First-principles data

(10-10)-oriented wurtzite InN surface (#186), thickness t = 6.2 Å by GGA-PBE → ionization potential 5.2 eV
(001)-oriented orthorhombic YSc₂N₃ surface (#63), thickness t = 9.3 Å by r2SCAN+D3(BJ)-ATM → ionization potential 3.4 eV
rhombohedral InB₂N₃ (#167), 2D form, 3L by r²SCAN → ionization potential 5.6 eV
(001)-oriented cubic CdO surface (#225), thickness t = 7.1 Å by HSE → ionization potential 5.7 eV
TiSiC2 (P3m1), (11-20) surface, 9.7 Å film by MS2 → ionization potential 4.3 eV
CuPt-ordered InGaSb2 (R3m), (11-20) surface, 8.9 Å film by DFT-LDA → ionization potential 4.7 eV
BiSbSTe₂, 2D form by GGA-PBE → ionization potential 5.2 eV
(110)-oriented zincblende BP surface (#216), thickness t = 8.0 Å by PBEsol+D3(BJ) → ionization potential 5.6 eV
(010)-oriented monoclinic Ag₃In₂BiO₆ surface (#12), thickness t = 5.1 Å by GGA-PBEsol → ionization potential 4.9 eV
Sc2SeTe2, sheet by GGA-PBE (remark: doubtful) → ionization potential 5.3 eV
P, Sb substituting for P in a sheet, 3.12% Sb by DFT-LDA (remark: doubtful) → ionization potential 6.3 eV
(100)-oriented tetragonal GaBP₂ surface (#115), thickness t = 15.8 Å by DFT-LDA → ionization potential 4.8 eV
(11-20)-oriented rhombohedral PbSnSSe surface (#160), thickness t = 4.2 Å by HSE06@PBE → ionization potential 5.1 eV
In2GaAs2Sb (Imm2), (010) surface, 12.9 Å film by HSE06+D3(BJ) → ionization potential 4.9 eV
rhombohedral PbSiAs₂ (#160), 2D form, 1L nanosheet by DFT-LDA (remark: doubtful) → ionization potential 4.1 eV
carobbiite (KF), (001) slab, thickness t = 10.8 Å by GGA-PBE → ionization potential 6.0 eV [experimental value: KF (Fm-3m): ionisation energy = 10.44 eV (photoelectric threshold)]
monoclinic LiAuI₄ (#14), 2D form, 1L nanosheet by PBE+D3(BJ) → ionization potential 6.0 eV
Ge2Sn (P-3m1), (11-20) surface, 8.4 Å film, hydrogen-capped by r²SCAN → ionization potential 4.6 eV
NaSnP (P63mc), (11-20) surface, 5.8 Å film by DFT-LDA → ionization potential 4.4 eV
(010)-oriented orthorhombic HfZrO₄ surface (#59), thickness t = 5.4 Å by HSE06@PBE → ionization potential 6.1 eV
GeMg2Se3 (P-3m1), (11-20) surface, 7.9 Å film by GGA-PBEsol → ionization potential 4.8 eV
alpha-LiGaO2 (R-3m), (11-20) surface, 8.7 Å film by DFT-LDA → ionization potential 6.2 eV
(010)-oriented monoclinic In₂GaAl₂P₅ surface (#8), thickness t = 7.9 Å by HSE06@PBE → ionization potential 5.9 eV
(010)-oriented monoclinic Al₄P₃As surface (#8), thickness t = 7.9 Å by PW91 → ionization potential 5.6 eV
(11-20)-oriented trigonal HgCd₂S₂Se surface (#156), thickness t = 6.3 Å by GGA-PBEsol → ionization potential 5.7 eV
orthorhombic tridymite (SiO₂) (#20), (110) slab, thickness t = 4.4 Å by GGA-PBE → ionization potential 8.3 eV [experimental value: SiO2 (amorphous): ionisation energy = 9.4 eV]
(110)-oriented orthorhombic BaSrF₂Cl₂ surface (#74), thickness t = 4.3 Å by HSE06@PBE → ionization potential 8.5 eV
monoclinic AgSO₃F (#12), 2D form, 2L by DFT-LDA → ionization potential 7.0 eV
BSb, 2D form by RPBE → ionization potential 4.3 eV
Ge₄TeSe₃, 2D form by GGA-PBE → ionization potential 4.4 eV
BiSbSeTe2, sheet by PW91 → ionization potential 5.3 eV
lautite (CuAsS), (010) slab, thickness t = 5.6 Å by GGA-PBE → ionization potential 4.8 eV